Q: What does r2SCAN meta-GGA give for Ag4CuNiSn2 intermetallic in No. 6 (+0.5% uniaxial deformation along [100])?
A: The electronic DOS in a window of about ±0.2 eV centered on the Fermi energy is 0.337 states/eV per atom.

Task: estimate the AFQMC result for AgAlS2 (silver aluminum sulfide) in No. 166.
Answer: cohesive energy of the solid 4.015 eV per atom

Task: estimate the DFT (PBEsol) result for Al2PAs in P4/mmm.
Answer: electronic DOS in a window of about ±0.2 eV centered on the Fermi energy 0.363 states/eV per atom, average band velocity magnitude at EF 5.675 10⁵ m/s, polycrystalline shear modulus in the Voigt-Reuss-Hill approximation 49.21 GPa, Hill Young's modulus EH 126.6 GPa, elastic tensor component C11 164.7 GPa and elastic tensor component C12 82.90 GPa

Q: What does vdW-DF give for AuCu2S2 in I4/mmm?
A: The cell volume per atom is 18.9 Å3/atom.

Q: What does DFT (PBEsol) give for Nb2MnAu9 intermetallic in No. 123?
A: The cell volume per atom is 17.1 Å3/atom.

Q: What does r²SCAN+rVV10 give for C2GeSi in R3m (at 2 GPa)?
A: The a-axis length is 2.883 Å, the c-axis lattice parameter is 39.12 Å, the ρ_calc is 4.414 g/cm³, the ⟨dNN⟩ is 1.842 Å, the minimum distance from C to its nearest neighbors is 1.538 Å and the longest center-to-vertex distance in the C coordination polyhedron is 1.845 Å.

Task: estimate the r2SCAN meta-GGA result for Co8P8Se3Te5 in No. 1 (biaxially strained by -1% in the (001) plane) (remark: doubtful: the cell isn't fully relaxed).
Answer: directionally averaged hole effective mass (harmonic mean) 0.478 m₀, ΔE vs. the undeformed cell 3.383 meV atom⁻¹ and average in-plane stress (tensile positive) -3.492 GPa

Task: estimate the HSE06 hybrid DFT result for BaZnSb2 in P4/nmm.
Answer: electronic DOS in a window of about ±0.2 eV centered on the Fermi energy 0.119 states/eV per atom

Q: What does r2SCAN meta-GGA give for Zn3N2 (zinc nitride) in No. 164?
A: The electronic DOS in a window of about ±0.2 eV centered on the Fermi energy is 0.026 states/eV per atom.

Task: estimate the rVV10 result for C2H6N10O2 in No. 2 (P = 4.5 GPa) (remark: doubtful: two programs disagree under rVV10).
Answer: directionally averaged hole effective mass (harmonic mean) 2.451 m₀

Task: estimate the MS0 result for SnCd2STe2 in C2/m.
Answer: electronic DOS in a window of about ±0.4 eV centered on the Fermi energy 0.154 states/eV per atom

Task: estimate the HSE06 hybrid DFT result for Ga2Mg5Bi in I4/mmm (+1.6% biaxial strain in the (001) plane).
Answer: theoretical band gap 0.00 eV

Task: estimate the HSE06 hybrid DFT result for the cesium ruthenium oxide CsRuO3 in No. 14 (remark: not the ground state; doubtful).
Answer: theoretical band gap 2.20 eV

Task: estimate the PBEsol0 result for the indium magnesium titanium chloride InMgTiCl6 in No. 149 (same cell size and shape as InCdTiCl6).
Answer: largest local spin magnetic moment μ_spin 0.894 μB

Task: estimate the r2SCAN meta-GGA result for MgPd3 intermetallic in No. 59.
Answer: cell volume per atom 15.3 Å3/atom

Q: What does MS-PBEl give for Sr6Pt2Au intermetallic in No. 162 (biaxially strained by +1.2% in the (0001) plane)?
A: The cell volume per atom is 40.7 Å3/atom.

Q: What does DFT (PBEsol) give for fluorite-type PtSn2 in No. 225 (biaxially strained by +1.5% in the (111) plane)?
A: The theoretical band gap is 0.00 eV.

Task: estimate the MACE-MPA-0 (machine-learned potential) result for K2UO4 in I4/mmm (+3% biaxial strain in the (100) plane).
Answer: ΔE vs. the undeformed cell 11.76 meV atom⁻¹ and average in-plane stress (tensile positive) 3.088 GPa

Q: What does HSE06+D3(BJ) give for the zirconium tin titanium telluride Zr2SnTiTe8 in No. 12?
A: The theoretical band gap is 0.00 eV.

Q: What does rev-vdW-DF2 give for Cl2O2Te in No. 123 (remark: doubtful: two programs disagree under rev-vdW-DF2)?
A: The electronic DOS in a window of about ±0.2 eV centered on the Fermi energy is 0.209 states/eV per atom.

Q: What does DFT (PBEsol) give for FePd7 in I4/mmm?
A: The cell volume per atom is 14.3 Å3/atom.

Q: What does HSE06 hybrid DFT give for the cesium lithium yttrium iodide Cs2LiYI6 in No. 225?
A: The cell volume per atom is 43.5 Å3/atom.

Task: estimate the r2SCAN meta-GGA result for Ba2CoO2S2Zn in No. 156.
Answer: formation energy from the elements -1.90 eV per atom

Task: estimate the WC result for TaMn2Ga intermetallic in No. 225.
Answer: electronic DOS in a window of about ±0.2 eV centered on the Fermi energy 0.900 states/eV per atom, average band velocity magnitude at EF 1.845 10⁵ m/s, spin polarization around the Fermi energy -92.94 % and largest local spin magnetic moment μ_spin 1.210 μB

Task: estimate the r2SCAN meta-GGA result for CCuNTe in No. 186.
Answer: formation energy from the elements 0.30 eV per atom

Q: What does r2SCAN meta-GGA give for Y3PdAg2 intermetallic in No. 123?
A: The ρ_calc is 7.087 g/cm³, the ⟨dNN⟩ is 3.084 Å, the a-axis length is 3.565 Å, the c-axis lattice parameter is 10.86 Å and the avg. NN distance at the Ag site (14 neighbors) is 3.327 Å.

Task: estimate the LDA+U result for the silver uranium oxide Ag2UO4 in No. 65.
Answer: theoretical band gap 0.79 eV

Q: What does rev-vdW-DF2 give for Ge5Mg2O8Zn in No. 99 (P = 1.5 GPa)?
A: The onset energy of strong light absorption (abs. coeff. 10/μm) is 2.691 eV, the reflectance (589 nm) is 23.51 %, the RI at 589 nm is 2.859, the extinction coefficient at 589 nm is 0.240, the RI at 193 nm is 1.920 and the extinction coefficient at 193 nm is 1.472.

Task: estimate the r2SCAN meta-GGA result for CdIrNiGa in F-43m.
Answer: formation energy from the elements -0.08 eV per atom

Task: estimate the WC result for F6MoSb in No. 148 (same cell size and shape as MoBiF6).
Answer: net magnetization 0.38 μ_B/atom

Q: What does DFT (PBEsol) give for Ta2MoFe intermetallic in No. 225?
A: The electronic DOS in a window of about ±0.2 eV centered on the Fermi energy is 0.511 states/eV per atom, the average band velocity magnitude at EF is 2.940 10⁵ m/s, the polycrystalline shear modulus in the Voigt-Reuss-Hill approximation is 112.4 GPa, the Hill Young's modulus EH is 293.1 GPa, the elastic tensor component C11 is 458.3 GPa and the elastic tensor component C12 is 144.3 GPa.

Q: What does PET-OMat-S (machine-learned potential) give for SnZnS2 in P-3m1?
A: The cell volume per atom is 20.8 Å3/atom.